Computed values

Crystal  Space group  Case  Method  Result
(001)-oriented Ba₇Bi₃O₂ surface  I4/mmm, No. 139  -  r2SCAN  r2SCAN molecular adsorption energy of H₂ -0.12 eV
Fe4Pt  I4/m  (210) surface  r2SCAN  surface energy per unit area 2.37 J/m²
Ca₇Sn₁₆NbO₃₂  Cm, No. 8  -  r2SCANh  formation energy per atom -2.01 eV/atom
U₂Pt₃Al  C2/m, No. 12  -  r2SCAN  density ρ 15.18 g cm⁻³; energy relative to competing phases 0 meV per atom; E_coh per atom 6.19 eV/atom; total density of states (TDOS) at EF 0.95 per eV per atom
Sr₂Ti₃Ta₄O₁₈  P2₁/c, No. 14  -  HSE06  computed bandgap energy 4.61 eV
Y2Ru2Ga  Immm  -  r2SCAN  computed bandgap energy 0.00 eV
(100)-oriented SrMgPt surface  Pnma, No. 62  -  r2SCAN  surface energy per unit area 0.84 J/m²
(11-20)-oriented ZnGaAsS surface  R3m, No. 160  -  r2SCAN  surface energy per unit area 0.59 J/m²